{"formula": "L21 InPd2Gd", "xc": "HSE06", "magnetization M [Bohr magnetons per atom]": 1.83}
{"formula": "VAgK2Cl6", "sg": "P-3m1, No. 164", "xc": "PBEsol", "magnetization M [Bohr magnetons per atom]": 0.20}